1. 2-atom Nb cluster on Si(100)-(2×1):H with one H on each dimer atom, lowest form found, including any reaction with the surface: rev-vdW-DF2 (remark: the same calculation in r2SCAN+rVV10 missed its lab check; an atom lies within the surface; the lowest form lies wholly beneath the top layer; it reacts with the surface, and a lower structure may well be missing; the program warned about an electronic state) average energy per atom needed to remove all atoms of the cluster from the surface to vacuum as free atoms 5.21 eV
2. 6-atom Fe nucleus on a substrate-free MoS$_2$ monolayer with one S vacancy for every 16 top S sites, lowest form found, unreacted with the surface: HSE06+D3(BJ)//r2SCAN+rVV10 (remark: the same calculation in r2SCAN+rVV10 missed its lab check; the program warned about an electronic state) average energy per atom needed to remove all atoms of the cluster from the surface to vacuum as free atoms 2.58 eV